Calculated properties

We ran r2SCAN+rVV10 on C2/m BaBiO3(10-1) on Pm-3m BaSnO3(110) and found that its work of separation W_sep is 2.54 J m-2, its shortest film–substrate distance is 2.03 angstrom and its interfacial dipole energy is -0.152 eV.
We ran r2SCAN+rVV10 on a film of Ca₃BN₃(110) on hexagonal CuI(101̄0) and found that its work of separation W_sep is 0.853 J m-2, its shortest film–substrate distance is 1.84 angstrom and its interfacial dipole energy is -1.58 eV.
We ran r2SCAN+rVV10 on I4/mcm Pt3Ge(112) on I4/mmm Pt2Si(112) and found that its work of separation W_sep is 3.07 J m-2, its shortest film–substrate distance is 2.35 angstrom and its work function of Pt₃Ge minus that of Pt₂Si is -0.310 eV.
We ran r2SCAN+rVV10 on a film of V(100) on ZrRh₃(100) and found that its work of separation W_sep is 5.89 J m-2, its shortest film–substrate distance is 2.37 angstrom and its work function of V minus that of ZrRh₃ is -0.770 eV.
When a film of NbSb₂(101̄) on Ca₃SnO(100) is calculated with r2SCAN+rVV10 (remark: this method failed a lab check: work of separation), the work of separation W_sep is 1.06 J m-2.
We ran r2SCAN+rVV10 on a film of HfSiS(001) on tetragonal MoO₂(001) and found that its work of separation W_sep is 1.71 J m-2, its shortest film–substrate distance is 2.34 angstrom and its work function of HfSiS minus that of MoO₂ is 0.421 eV.
We ran r2SCAN+rVV10 on a film of Na(111) on Pt₃Te₄(0001), coincidence cell 2 and found that its work of separation W_sep is 1.01 J m-2, its shortest film–substrate distance is 2.94 angstrom and its work function of Na minus that of Pt₃Te₄ is -2.09 eV.
We ran r2SCAN+rVV10 on a film of AgI(100) on Na₄OI₂(001) and found that its work of separation W_sep is 0.313 J m-2, its shortest film–substrate distance is 2.96 angstrom and its interfacial dipole energy is 0.674 eV.
We ran r2SCAN+rVV10 on a film of AlP(111)A on InSe(0001) (P6̄m2) and found that its work of separation W_sep is 0.604 J m-2, its shortest film–substrate distance is 2.22 angstrom and its interfacial dipole energy is -0.214 eV.
We ran r2SCAN+rVV10 on P-6m2 WN(10-10) on I4/mmm Ba2ZrO4(001) (remark: this method failed a lab check: work of separation) and found that its work of separation W_sep is 1.47 J m-2.
We ran r2SCAN+rVV10 on a film of V₂AlC(0001) on ScNiSb(110) (remark: this method failed a lab check: work of separation) and found that its work of separation W_sep is 3.59 J m-2.
We ran r2SCAN+rVV10 on a film of ZrTe₂(0001) on AlInN₂(110) [wurtzite (10-10)] (remark: this method failed a lab check: work of separation) and found that its work of separation W_sep is 0.553 J m-2.
We ran r2SCAN+rVV10 on Fm-3m Al(110) on Pm-3n V3Sn(110) and found that its work of separation W_sep is 4.60 J m-2, its shortest film–substrate distance is 2.48 angstrom and its work function of Al minus that of V₃Sn is 0.457 eV.
When a film of InGaAs₂(001) [zincblende (100)] on SrSnO₃(010) is calculated with r2SCAN+rVV10, the work of separation W_sep is 1.49 J m-2, the shortest film–substrate distance is 1.85 angstrom and the interfacial dipole energy is -0.376 eV.
When P-3m1 SrZn2P2(0001) on Fm-3m SrF2(111) is calculated with r2SCAN+rVV10, the work of separation W_sep is 0.910 J m-2, the shortest film–substrate distance is 2.13 angstrom and the interfacial dipole energy is 1.43 eV.
When F-43m YNiSb(110) on Fm-3m Xe(110) is calculated with r2SCAN+rVV10, the work of separation W_sep is 0.282 J m-2, the shortest film–substrate distance is 3.35 angstrom and the interfacial dipole energy is 1.00 eV.